{"formula": "LaYIrGa", "sg": "Amm2", "case": "(010) surface, 6.2 Å film", "xc": "HISS", "remark": "doubtful: it includes the strain energy of another functional's geometry", "E_surf [J m⁻²]": 1.03}
{"formula": "RbK2SnSb3", "sg": "Cm", "case": "(010) surface, 6.5 Å film", "xc": "PBEsol", "E_surf [J m⁻²]": 0.30}
{"formula": "YZnNiGe2", "sg": "I-4m2", "case": "(100) surface, 4.0 Å film", "xc": "r2SCAN", "E_surf [J m⁻²]": 1.30}
{"formula": "Ag4Cu", "sg": "I4/m", "case": "(101) surface, 10.0 Å film", "xc": "MEAM (force field)", "E_surf [J m⁻²]": 1.01}
{"formula": "Ba2SiO2S2", "sg": "P2_1/m", "case": "(010) surface, 6.1 Å film", "xc": "HSE06", "E_surf [J m⁻²]": 0.38}
{"formula": "YPt2Cu2", "sg": "I4/mmm", "case": "(100) surface, 5.6 Å film", "xc": "HSE12s", "remark": "doubtful: it includes the strain energy of another functional's geometry", "E_surf [J m⁻²]": 1.56}
{"formula": "rammelsbergite (nickel diarsenide)", "sg": "Pnnm", "case": "(100) surface, 7.1 Å film", "xc": "PBEsol", "E_surf [J m⁻²]": 1.49}
{"formula": "Ag2GeS2Te", "sg": "Imm2", "case": "(010) surface, 5.9 Å film", "xc": "HSE06", "E_surf [J m⁻²]": 0.20}
{"formula": "ordered Hf0.5Zr0.5As0.5P0.5", "sg": "P-3m1", "case": "(11-20) surface, 9.2 Å film", "xc": "vdW-DF3-opt2", "remark": "doubtful: it includes the strain energy of another functional's geometry", "E_surf [J m⁻²]": 1.95}
{"formula": "K5AuCl4", "sg": "C2/m", "case": "(010) surface, 6.7 Å film", "xc": "PET-OMat-S (machine-learned potential)", "E_surf [J m⁻²]": 0.23}
{"formula": "RbLaS2", "sg": "R-3m", "case": "(11-20) surface, 4.3 Å film", "xc": "WC", "E_surf [J m⁻²]": 0.59}
{"formula": "ordered Ba0.2Ca0.8Te", "sg": "C2/m", "case": "(100) surface, 13.1 Å film", "xc": "PBEsol+D3", "remark": "doubtful: it includes the strain energy of another functional's geometry", "E_surf [J m⁻²]": 0.89}
{"formula": "NbMn4P2", "sg": "P4_2/mnm", "case": "(001) surface, 7.2 Å film", "xc": "PET-OMat-S (machine-learned potential)", "E_surf [J m⁻²]": 2.38}
{"formula": "CaCuBi", "sg": "P63mc", "case": "(10-10) surface, 8.0 Å film", "xc": "PBEsol", "E_surf [J m⁻²]": 1.00}
{"formula": "Y3RuAl3Sn2", "sg": "P-62m", "case": "(10-10) surface, 6.2 Å film", "xc": "HSE03", "remark": "doubtful: it includes the strain energy of another functional's geometry", "E_surf [J m⁻²]": 1.19}
{"formula": "Zr2Co2Al", "sg": "Immm", "case": "(100) surface, 6.0 Å film", "xc": "SevenNet-l3i5 (machine-learned potential)", "E_surf [J m⁻²]": 1.61}